Simulation summary

With transition-state theory on r2SCAN+rVV10, we obtain for H2 adsorbed on β-Si3N4(0001) with 6.0 OH and 6.0 NH per nm², carrying the product of O-H* + MoF6 → O-MoF5* + HF (1.50 nm² cell, gas at 10 Pa) (remark: not checked against measurements; the slab has a lower form) a lg θ_eq for molecular adsorption at 250 °C, with no reactions considered of -7.7. With transition-state theory on optB88-vdW//r2SCAN+rVV10, we obtain for pentakis(dimethylamido)tantalum adsorbed on clean Ru(0001) surface (lateral cell area 1.01 nm², under 10 Pa of gas) (remark: not checked against measurements) a lg θ_eq for molecular adsorption at 250 °C, with no reactions considered of -3.4. Calculations on tetrakis(dimethylamido)hafnium adsorbed on a full inhibitor layer of acetylacetone (enol) (bound by Hacac → C5H7O2* + ½ H2; 3.3 per nm²), less one molecule per cell, on clean Mo(110) surface (lateral cell area 1.54 nm², under 10 Pa of gas) with transition-state theory on r2SCAN+rVV10 (remark: not checked against measurements; with estimated vibrations) yield a lg θ_eq for molecular adsorption at 250 °C, with no reactions considered of -8.1. Calculations on AlCl3 adsorbed on methylated amorphous SiO2 (a model of SiOCH), with 2.8 Si-CH3 and 1.4 OH per nm² (1.45 nm² cell, gas at 10 Pa) with transition-state theory on rev-vdW-DF2//r2SCAN+rVV10 (remark: not checked against measurements; one patch of a glass that a learned potential made; the slab may have a lower form) yield a lg θ_eq for molecular adsorption at 250 °C, with no reactions considered of -1.9. Calculations on tetrakis(ethylmethylamido)hafnium adsorbed on Si(100)-2×1:H, with a single H on every dimer atom (lateral cell area 1.18 nm², under 10 Pa of gas) with transition-state theory on ωB97M-V//r2SCAN+rVV10 (remark: not checked against measurements) yield a lg θ_eq for molecular adsorption at 250 °C, with no reactions considered of -6.9. With transition-state theory on optB88-vdW//r2SCAN+rVV10, we obtain for MoCl5 adsorbed on a full inhibitor layer of (dimethylamino)trimethylsilane (bound by SiMe3(NMe2) + H* → SiC3H9* + C2H7N; 2.7 per nm²) on amorphous Al2O3 surface with an OH density of 7.2 nm⁻² (lateral cell area 1.11 nm², under 10 Pa of gas) (remark: not checked against measurements; one patch of a glass that a learned potential made; the slab has a lower form; with estimated vibrations) a lg θ_eq for molecular adsorption at 400 °C, with no reactions considered of -6.9. With transition-state theory on rev-vdW-DF2//r2SCAN+rVV10, we obtain for tricarbonyl(trimethylenemethane)ruthenium adsorbed on a full inhibitor layer of trimethoxy(propyl)silane (bound by Si(nPr)(OMe)3 + H* → SiC5H13O2* + CH4O; 1.8 per nm²), less one molecule per cell, on O-terminated TiN(111) with 1 ML O on the sites of the next N layer and H on 1/3 of the O atoms (lateral cell area 1.62 nm², under 10 Pa of gas) (remark: not checked against measurements; with estimated vibrations) a lg θ_eq for molecular adsorption at 250 °C, with no reactions considered of -7.9. With transition-state theory on r2SCAN+rVV10, we obtain for (cyclopentadienyl)tris(dimethylamido)hafnium adsorbed on a full inhibitor layer of hexanethiol (bound by HexSH → C6H13S* + ½ H2; 6.1 per nm²), less one molecule per cell, on clean Cu(111) surface (lateral cell area 1.48 nm², under 10 Pa of gas) (remark: not checked against measurements; with estimated vibrations) a lg θ_eq for molecular adsorption at 250 °C, with no reactions considered of -10.3. With transition-state theory on ωB97M-V//r2SCAN+rVV10, we obtain for MoO2Cl2 adsorbed on bare amorphous HfO2 (1.19 nm² cell, gas at 10 Pa) (remark: not checked against measurements; one patch of a glass that a learned potential made) a lg θ_eq for molecular adsorption at 250 °C, with no reactions considered of 0.0. With transition-state theory on ωB97M-V//r2SCAN+rVV10, we obtain for H2O adsorbed on a full inhibitor layer of (dimethylamino)trimethylsilane (bound by SiMe3(NMe2) + H* → SiC3H9* + C2H7N; 3.9 per nm²) on amorphous Ta2O5 with 4.7 OH per nm² (1.27 nm² cell, gas at 10 Pa) (remark: r2SCAN+rVV10 missed its lab check on layers' densities and losses; one patch of a glass that a learned potential made; the slab has a lower form) a lg θ_eq for molecular adsorption at 250 °C, with no reactions considered of -5.5. Calculations on aniline adsorbed on (2×1)-O/W(110) with 1/2 ML of O at 3-fold sites (lateral cell area 1.13 nm², under 10 Pa of gas) with transition-state theory on rev-vdW-DF2//r2SCAN+rVV10 (remark: not checked against measurements) yield a lg θ_eq for molecular adsorption at 250 °C, with no reactions considered of -3.5.